compound; symmetry; theory; result
cubic LiZrRuP; F-43m, No. 216; PBEsol; "C44 81.94 GPa; Voigt-Reuss-Hill Poisson ratio ν_VRH 0.330; speed of sound (longitudinal, polycrystalline) 6.027 km s⁻¹; polycrystalline transverse sound velocity 3.037 km s⁻¹; elastic Debye temperature θD 422.5 K"
tetragonal HfGeTe; P4/nmm, No. 129; PET-OMAD-S (machine-learned potential); "C44 68.68 GPa; Voigt-Reuss-Hill Poisson ratio ν_VRH 0.257; speed of sound (longitudinal, polycrystalline) 4.157 km s⁻¹; polycrystalline transverse sound velocity 2.377 km s⁻¹; elastic Debye temperature θD 286.0 K"
BaCu2Si; P63/mmc; PET-MAD-S 1.6 (machine-learned potential); "C44 14.40 GPa; Voigt-Reuss-Hill Poisson ratio ν_VRH 0.304"
cubic Ti₆Al₂C; Fm-3m, No. 225; PBEsol; "C44 73.63 GPa; maximum atom-resolved spin moment 0.168 μB; Voigt-Reuss-Hill Poisson ratio ν_VRH 0.371"